Computed values

| formula | space group | system | theory | remark | result |
|---|---|---|---|---|---|
| bixbyite In2O3 | Ia-3 | N on O's site | r²SCAN | this charge state isn't settled | Bader charge of the N atom (defect charge +3) -0.19 e; Bader charge of the N atom (defect charge +2) -0.59 e; Bader charge of the N atom (defect charge 0) -1.21 e; Bader charge of the N atom (defect charge -1) -1.55 e |
| aqueous cleavage of the Si-Cl bond of Si(OSiH3)(OH)2-Cl (a cluster model of SiO2 with leftover Cl) by HF | - | with 3 extra explicit water molecules and 1 M etchant, via an associative route | r²SCAN-D4/SMD//B3LYP-D4 | this method missed its lab check | Gibbs energy of the reactant complex relative to the separated reactants (25 °C) 10.3 kJ/mol; Gibbs energy of the first transition state relative to the separated reactants (Si-F forms and 2 H transfers, 25 °C) 38.4 kJ/mol; Gibbs energy of the intermediate relative to the separated reactants (adduct, 25 °C) 12.3 kJ/mol; Gibbs energy of the second transition state relative to the separated reactants (Si-Cl breaks, 25 °C) 14.0 kJ/mol; Gibbs energy of the product complex relative to the separated reactants (25 °C) -37.6 kJ/mol |
| solid Al2(C4H7O2)2(Et)4 (C4H7O2 has SMILES CC(=O)C(C)[O-]) | - | molecular crystal, space group P-1, 2 formula units per primitive cell, an ordered model of a disordered crystal | rev-vdW-DF2 | - | density 1.149 g/cm³ |
| atomic O adsorbed on bare cubic TaN(100), distorted | - | 0.65/nm² coverage | RPBE | distant slab atoms move, so it may depend on the cell's size; the thin slab distorts; the surface is metastable, as it has a lower form; a bond of the surface opens | shortest bond from adsorbate O to surface Ta 1.96 Å |
| hydroxylated (0001) surface of α-Al<sub>2</sub>O<sub>3</sub> at a bridging OH coverage of 15.3 nm⁻² | - | band of the antisymmetric Mo-F stretch of F bonded to Mo (mixed with the Mo-O stretch of OH bonded to Mo; bend of OH bonded to two Al; the higher in wavenumber of 2 such; one mode per cell) at the reacting site after the step O-MoF5* + H2O → O-MoF4(OH)* + HF (earlier: MoF6 binds at O-H and loses F as HF), 1.4 nm² per periodic cell | r²SCAN+rVV10 | not checked against measurements; the product may have lower forms; less sure, as it couples to atoms that were held | infrared intensity (per cell, field normal to the surface) 14 km/mol |
| wurtzite GaN with Sc on 50% of the cation sites, with the dopants filling whole columns along c | - | stress-free, Ga24Sc24N48 cell | LDA | not checked against measurements | longitudinal sound speed along c at open circuit 6.72 km/s |
| gaseous Mo(NtBu)Me⁻ | - | anion of: (tert-butylimido)(methyl)molybdenum | ωB97M-V//ωB97X-D3(BJ) | - | ground-state spin multiplicity 3 |
| wurtzite GaN alloyed with Sc at 25% of the cation sites | - | (0001) film, equibiaxial strain +3%, one SQS realization, cell contents Ga<sub>36</sub>Sc<sub>12</sub>N<sub>48</sub> | r²SCAN+rVV10 | - | mean Born effective charge of Ga (perpendicular to c) 2.73 e; mean Born effective charge of Ga (along c) 2.82 e; mean Born effective charge of Sc (perpendicular to c) 2.98 e; mean Born effective charge of Sc (along c) 3.46 e; mean Born effective charge of N (perpendicular to c) -2.80 e; mean Born effective charge of N (along c) -2.98 e |
| a-SiO<sub>2</sub> slab with 4.1 surface OH per nm² | - | reaction [C2H3O2]* + Hf(MeCp)2Me2 → Me* + [C2H3O2]Hf(MeCp)2Me (Hf(MeCp)2Me2 = dimethylbis(methylcyclopentadienyl)hafnium) at a full inhibitor layer of acetic acid (bound by AcOH + OH* → C2H3O2* + H2O; 3.4 per nm²), less one molecule per cell,, lateral cell area 1.45 nm², under 10 Pa of gas | transition-state theory on ωB97M-V//r²SCAN+rVV10 | not checked against measurements; from a constrained structure, not a true saddle; one patch of a glass that a learned potential made; the slab has a lower form; with estimated vibrations | log10 of the rate constant of the reaction from the adsorbed state in s⁻¹ (250 °C) -1.5 |
| HfSiO4 | I41/amd | Ge on Hf's site, charge -1, spin 1/2, about C2v symmetry, nucleus: Ge with 6 O at 2.07 to 2.20 Å, part of the defect and with the most spin | r²SCAN on HSE06 geometries | this charge is never the stable one; the isotropic part lacks core polarization | isotropic ⁷³Ge hyperfine coupling a -1580 MHz; axial ⁷³Ge hyperfine coupling b (A∥ = a + 2b) -4.09 MHz |
| β-Ga2O3 | C2/m | Se on O's site, charge 0, on the O site with 3 Ga at 1.84 to 1.94 Å, atom: O with 3 Ga at 1.82 to 1.91 Å, 3.2 Å from the defect | PBEsol ΔSCF on r²SCAN geometries | such values missed their lab check | core-level O 1s binding-energy shift (relative to the same site in the perfect crystal) 0.08 eV; core-level O 1s binding-energy shift (relative to the mean over O's sites in the perfect crystal) 0.19 eV |
| hafnium-doped wurtzite AlN (6.25% of the cation sites) with 2.08% compensating cation vacancies | - | film orientation (0001), -3% biaxial strain, single quasi-random Al<sub>44</sub>Hf<sub>3</sub>N<sub>48</sub> supercell, mono-domain | PBEsol | the same calculation in r2SCAN+rVV10 missed its lab check | piezoelectric constant d33,f of a clamped film (along its normal) 3.02 pm/V |
| Rh self-diffusion along the coherent interface of Rh(111) with Ru(0001) | - | 1:1 coincidence cell, rotation angle 0°, Ru strained by -0.6% and -0.6% | r²SCAN | this method missed its lab check; an idealized interface | activation energy including any defect formation (along [-101]) 3.64 eV; activation energy including any defect formation (along [1-21]) 3.64 eV; activation energy in the easiest direction minus the bulk's -0.07 eV |
| CH<sub>3</sub>CHCH on Cu(111) | - | - | rev-vdW-DF2 | - | shortest bond from adsorbate C to surface Cu 1.99 Å; longest C-H bond length within the adsorbate 1.12 Å; longest C-C bond length within the adsorbate 1.50 Å |
| β-Si3N4(0001) with 6.0 F and 6.0 NH per nm² | - | surface N atom (bonded to 3 Si; 2.7 Å below the surface's top heavy atom; one of 12 alike) | r²SCAN ΔSCF on r²SCAN+rVV10 geometries | its lab check passed, but had no case like this | core-level N 1s binding energy (from the vacuum level, calibrated to one measured line) 402.74 eV |
| an isolated pair of neutral Cl and Br atoms | - | lowest electronic state found, relative to the separate atoms | scalar-relativistic PBE0 | not checked against measurements | interaction energy (1.1 Å apart) 72.25 eV; interaction energy (1.2 Å apart) 45.52 eV; interaction energy (1.3 Å apart) 27.86 eV; interaction energy (1.4 Å apart) 16.33 eV; interaction energy (1.5 Å apart) 8.881 eV; interaction energy (1.6 Å apart) 4.126 eV |
| D022 Al<sub>3</sub>Nb | - | at the r2SCAN equilibrium geometry | HSE06 + Boltzmann transport with a constant mean free path | not checked against measurements | transverse orbital magnetoresistance Δρ/ρ (averaged over three axes, with field times mean free path at 100 T nm) 1.7 %; transverse orbital magnetoresistance Δρ/ρ (averaged over three axes, with field times mean free path at 1000 T nm) 73 %; longitudinal orbital magnetoresistance Δρ/ρ (averaged over three axes, with field times mean free path at 100 T nm) 0.23 %; longitudinal orbital magnetoresistance Δρ/ρ (averaged over three axes, with field times mean free path at 1000 T nm) 4.5 % |
| hydrogen–niobium neutral-atom pair in isolation | - | lowest-lying state found, measured from the free-atom dissociation limit | scalar-relativistic Hartree-Fock | not checked against measurements | interaction energy (0.05 Å apart) 7834.1 eV; interaction energy (0.07 Å apart) 4905.8 eV; interaction energy (0.1 Å apart) 2875.5 eV; interaction energy (0.125 Å apart) 1997.9 eV; interaction energy (0.15 Å apart) 1450.7 eV; interaction energy (0.2 Å apart) 843.1 eV |
| SiBr<sub>2</sub>I<sub>2</sub>(ads) → SiBrI<sub>2</sub>(ads) + Br(ads) on TiSi(210) (Si termination, b < c < a setting) | - | - | harmonic transition-state theory on rev-vdW-DF2 | this method missed its lab check on barriers; an earlier saddle may be higher; it probably has a faster way to split; the saddle is mainly another motion than the bond's breaking | log10 of the backward rate constant in s⁻¹ (300 °C, per site at unit coverages) 3.1; log10 of the reaction probability per collision from the gas (300 °C) 0.0 |
| cobalt–cesium neutral-atom pair in isolation | - | most stable electronic state found within the spin-unrestricted approach | scalar-relativistic CCSD(T) | unlike r2SCAN's | net number of unpaired spins (0.5 Å apart) 2; net number of unpaired spins (0.6 Å apart) 0.00 |
| Σ3 (111)[1-10] symmetric tilt grain boundary of CsCl-structured RuAl with substitutional Al on Ru sites | - | with 3.24 solute atoms per square nanometre | LAK + Landauer transport | the same calculation in r2SCAN missed its lab check on pure metals' clean boundaries; may not be converged | specific resistance added to the clean boundary's 0.91 fΩ m²; specific resistance 2.43 fΩ m²; mean electron reflection probability 77.2 %; Landauer conductance per area 0.3170 ×10¹⁵ S/m² |
| wurtzite AlN doped with 16.7% Sc on the cation sites, with the dopants aligned in continuous columns along the c axis | - | Al<sub>40</sub>Sc<sub>8</sub>N<sub>48</sub> cell relaxed to zero stress, spatially uniform P reversal passing through the layered hexagonal configuration | LDA | not checked against measurements | switching barrier 125.7 meV per formula unit; energy of the reversed state relative to the start, with the dopants left in place 0.0 meV per formula unit |
| SnO2 (P42/mnm) with Sb on 2.08% of the Sn sites (5.7×10²⁰ cm⁻³) | - | periodic array of neutral dopants, at the undoped r2SCAN lattice, no spin-orbit coupling | LAK on r²SCAN geometries | the same calculation in HSE06 missed its lab check | optical effective mass along c (undoped host with as many electrons in rigid bands) 0.309 m_e; optical effective mass perpendicular to c (undoped host with as many electrons in rigid bands) 0.376 m_e |
| Ru(0001) with one hcp-bound O atom per four top-layer Ru atoms (2×2 periodicity) | - | C atom (bonded to 3 H and Si; C-Si 1.87 Å) of intact adsorbed SiMe3(NMe2), adsorption density 0.99 nm⁻² | RPBE ΔSCF on r²SCAN+rVV10 geometries | its lab check passed, but had no case like this | core-level C 1s binding energy (from the Fermi level, calibrated to one measured line) 283.81 eV |
| V_O near the a-ZrO<sub>2</sub>/a-Al<sub>2</sub>O<sub>3</sub> interface | - | layer: amorphous Al<sub>2</sub>O<sub>3</sub>, distance from interface 2: 4.2 Å, bonded atoms: 3 Al | HSE06 | one site in one model; one charge is only metastable; includes a wider rearrangement of the stack; a lower structure may be missing; this method missed its lab check; includes rebonding | vertical level above valence band of amorphous ZrO2 (charge +1 to +2) 1.61 eV; relaxation energy after the vertical transition (charge +1 to +2) 3.68 eV; mass-weighted displacement ΔQ between the charge states (+2/+1) 15.7 amu^½ Å |
| gaseous TaCl2I | - | name: dichloroiodotantalum | CCSD(T)//ωB97X-D3(BJ) | not checked against measurements; a ground state's spin is unsure; probably a little low, as the bonds to iodine come out too short | vertical electron affinity 1.32 eV |
| wurtzite AlN alloyed with La at 25% of the cation sites | - | fully relaxed Al<sub>36</sub>La<sub>12</sub>N<sub>48</sub> supercell, one special quasi-random structure | r²SCAN+rVV10 | - | mean Bader charge of Al 2.48 e; mean Bader charge of La 1.80 e; mean Bader charge of N -2.31 e |
| Mo | Im-3m | randomly placed interstitial C atoms, defect-to-lattice-site ratio 3.0:100 | LDA on PBEsol geometries | - | density of states at the Fermi level 0.64 states/(eV atom) |
| non-crystalline InGaZnO<sub>4</sub> | - | Zn atom (bonded to 5 O; to 6 O without the defect; 2.43 Å from the defect) at an O vacancy (charge +2; the missing O was bonded to 2 In, 1 Ga and 1 Zn; nearest metals In at 2.3 Å, Zn at 2.4 Å, In at 2.5 Å, Ga at 2.8 Å and Zn at 3.3 Å) | r²SCAN | not checked against measurements; a learned potential made the glass; without the cell's charged background, about 0.2 eV higher per unit of positive charge; with the core hole its sign may differ | initial-state Zn 1s binding-energy shift (relative to its element's mean in the defect-free film) -0.01 eV; initial-state Zn 1s binding-energy shift (relative to the same atom without the defect) 0.47 eV |
| cobalt–copper neutral-atom pair in isolation | - | lowest-lying state found, measured from the free-atom dissociation limit | scalar-relativistic PBE0 | not checked against measurements | interaction energy (1.2 Å apart) 29.85 eV; interaction energy (1.3 Å apart) 18.64 eV; interaction energy (1.4 Å apart) 11.35 eV; interaction energy (1.5 Å apart) 6.552 eV; interaction energy (1.6 Å apart) 3.439 eV; interaction energy (1.8 Å apart) 0.179 eV |
| free-standing (010) slab of monoclinic (P21/c) HfO<sub>2</sub> with 6 cation layers | - | with 4 adsorbed H<sub>2</sub>O per face in a 26 Å² surface unit cell | r²SCAN+rVV10 | not checked against measurements | spacing between cation layers 1 and 2 (counted from the surface, mean of both faces) 2.599 Å; spacing between cation layers 2 and 3 (counted from the surface, mean of both faces) 2.593 Å; spacing between cation layers 3 and 4 (counted from the surface, mean of both faces) 2.591 Å |
| gaseous MoBr(CO)3 | - | name: bromotricarbonylmolybdenum | PBE0-D3(BJ)//ωB97X-D3(BJ) | not checked against measurements | vertical ionization energy 8.71 eV; adiabatic ionization energy 8.37 eV; vertical electron affinity 3.05 eV; adiabatic electron affinity 3.47 eV; anion vertical detachment energy 3.80 eV |